We ran r2SCAN+rVV10, for the best-conducting or the mean polarisation on ZrScN₂ in P6₃/mmc, no. 194 (remark: above a zero of ε1 at 0.45 eV that is too damped to count) and found that its energy of the lowest plasmon for the best-conducting or the mean polarisation is 1.65 eV.

We ran r2SCAN on LuCa₂Se₂S in P-3m1, no. 164 and found that its net moment is 0.00 μB/atom.

We ran r2SCAN on BeNbTiZr₃B₉ in P3m1, no. 156 and found that its shear modulus is 235 GPa and its Young's modulus is 534 GPa.

When RaSiI in I-4, no. 82 is calculated with r2SCAN, the net moment is 0.00 μB/atom.

We ran HSE06 on Cu2BeSiS4 in Pmn21 and found that its computed least direct gap is 3.00 eV.

We ran r2SCAN on Al₂AgLiTe₄ in I-4, no. 82 and found that its net moment is 0.00 μB/atom.

When the (0001) surface plane of TiSiTe in P-3m1, no. 164 is calculated with r2SCAN+rVV10, the surface energy is 0.20 J/m2.

When GeSb2Te4 in Cmmm (no spin) is calculated with r2SCAN+rVV10, the density is 6.16 g/cm³, the cohesive energy is 2.82 eV/atom and the states at Fermi level is 0.405 per eV per atom. When GeSb2Te4 (stable, layered, R-3m) is measured, the density is 6.467 g/cm³ (calculated from lattice parameters).

When Hf₁₅SiO₃₂ in I-42m, no. 121 is calculated with r2SCAN, the net moment is 0.00 μB/atom.

We ran r2SCAN on ThCu2P2 in P-3m1 and found that its computed band gap is 0.24 eV.

When the (013) surface plane of Sn₄GePI in Fdd2, no. 43 is calculated with r2SCAN, the surface energy is 0.32 J/m2.

We ran r2SCAN on GaNi₈Co₄Fe₃ in I4/mmm, no. 139 and found that its density is 8.93 g/cm³, its energy above competing phases is 57 meV/atom, its cohesive energy is 4.67 eV/atom and its states at Fermi level is 0.70 per eV per atom.